Q: What does PBE+D3(BJ) give for Mo3ReS5Se3 (space group P3m1)?
A: The volume is 18.2 Å³ per atom.

Task: estimate the TASK result for TiGeO₄ (space group Cmmm, orthorhombic) (in the SnGeO₄ lattice).
Answer: computed smallest direct gap 1.818 eV

Task: estimate the PBE+D3(BJ) result for HfNbSn₂S₈ (space group Cm, monoclinic) (ε_biax = -0.5% in the (100) plane).
Answer: longest distance from Hf to its first shell of neighbours 2.578 Å and strain normal to the (100) plane 0.290 %

Q: What does PBEsol+D3 give for an atomically thin sheet of Bi₂AsSb₃Se₄Te₅ (+2.4% uniaxial strain along the shortest lattice vector) (remark: doubtful)?
A: The ionization potential is 4.89 eV.

Task: estimate the LDA result for GeSiN₂O (space group Cm, monoclinic) (ε_biax = -0.75% in the (100) plane).
Answer: computed smallest direct gap 4.082 eV

Q: What does PBEsol give for CoNiGeSi (space group P21/m) (-4.5% biaxial strain in the (001) plane, other dimensions held)?
A: The density of states within about 0.2 eV of the Fermi level is 0.333 states/eV per atom, the energy relative to the unstrained cell is 75.62 meV/atom and the mean in-plane stress, positive in tension is -24.49 GPa.

Task: estimate the PBE result for V2WMoS8 (space group P-6m2).
Answer: net moment 0.14 μB per atom

Task: estimate the PBEsol result for BaSiCO (space group P3m1, trigonal).
Answer: volume 18.6 Å³ per atom

Q: What does PET-OMat-S (machine-learned potential) give for Cd₂AsI (space group R3m, rhombohedral)?
A: The volume is 35.7 Å³ per atom.

Task: estimate the PBEsol result for InAlO₃ (space group Cm, monoclinic).
Answer: mean electron mass 0.26 electron masses

Task: estimate the MACE-MPA-0 (machine-learned potential) result for CuBiH₄ (space group Cmmm, orthorhombic) (remark: doubtful: it includes the strain energy of another functional's geometry).
Answer: energy of formation 0.39 eV per atom

Task: estimate the r2SCAN result for Ta₂NbGe₆ (space group C222, orthorhombic).
Answer: density of states within about 0.2 eV of the Fermi level 0.368 states/eV per atom

Q: What does AM05 give for Mn6InGaC2 (space group P4/mmm) (+3% biaxial strain in the (001) plane, other dimensions held)?
A: The density of states within about 0.2 eV of the Fermi level is 0.976 states/eV per atom, the spin polarisation near the Fermi level is -32.76 % and the largest spin moment on one atom is 2.620 μB.

Q: What does LDA give for Fe7Pd (space group Cmmm)?
A: The density of states within about 0.2 eV of the Fermi level is 0.942 states/eV per atom, the spin polarisation near the Fermi level is 4.78 % and the largest spin moment on one atom is 2.697 μB.

Q: What does PBE give for Mo₂Al₂Cu (space group I4mm, tetragonal)?
A: The density is 7.001 g/cm³, the mean distance to the nearest neighbour is 2.674 Å, the lattice constant a is 2.713 Å, the lattice constant c is 19.94 Å and the mean distance from the Al site to its 12 nearest neighbours is 2.751 Å.

Q: What does PBEsol give for WMo (space group C2/m, monoclinic) (uniaxially strained by +1.5% along [010])?
A: The volume is 15.6 Å³ per atom.